First-principles data

Formula & Symmetry & Case & Theory & Result \\
\hline
AgCdAlTe3 & Cm & +1.6% biaxial strain in the (001) plane & DD-PBE0 & calculated lowest direct band-gap energy E_dir 0.987 eV \\
Pd1 Se1 Te1 & P-3m1 & - & r2SCAN+D3(BJ) & length of lattice vector a 3.913 angstrom; lattice parameter c 19.87 angstrom; volumetric mass density 7.891 g/cm3; ⟨dNN⟩ 2.613 angstrom \\